Computed values

- MgCdGe2As4 (No. 82), In-for-Cd substitution (InCd): r2SCAN+rVV10 with HSE06 band edges (+/0) CTL above the VBM 1.10 eV, (+/0) CTL below the CBM 0.01 eV
- Ba2CaAl2As4 (No. 12), Al-site vacancy (VAl): HSE06 (remark: further charges may be stable) (0/−) CTL above the VBM 0.04 eV, (0/−) CTL below the CBM 0.80 eV
- BaMg2Sb2 (No. 164), H interstitial defect (H_i): r2SCAN+rVV10 with HSE06 band edges (+/−) CTL above the VBM 0.41 eV, (+/−) CTL below the CBM 0.95 eV
- Zn3BeS4 (No. 121), Al-for-Be substitution (AlBe): r2SCAN with HSE06 band edges (remark: further charges may be stable) (+/−) CTL above the VBM 3.68 eV, (+/−) CTL below the CBM 0.32 eV